Computed values

- rhombohedral Li2TlPBr6 (R-3, no. 148): PBEsol (remark: without LO-TO splitting) top zone-centre optical mode 335 cm^-1
- monoclinic CoNi3Fe2 (P2/m, no. 10): SevenNet-l3i5 (machine-learned potential) (remark: without LO-TO splitting) top zone-centre optical mode 279 cm^-1